First-principles data

a-InZnO (In:Zn = 1:2), O atom (bonded to 2 In and 2 Zn; 3.95 Å from the defect) at an O vacancy holding two H (charge 0; as two H on metals; the missing O was bonded to 2 In and 2 Zn; nearest metals In at 2.1 Å, Zn at 2.2 Å, Zn at 2.4 Å, In at 2.8 Å and Zn at 3.0 Å) by HSE06 on r2SCAN geometries (remark: such values missed their lab check; a learned potential made the glass; includes a lasting rearrangement of the glass) → ¹⁷O NMR quadrupolar coupling parameter C_Q 1.53 MHz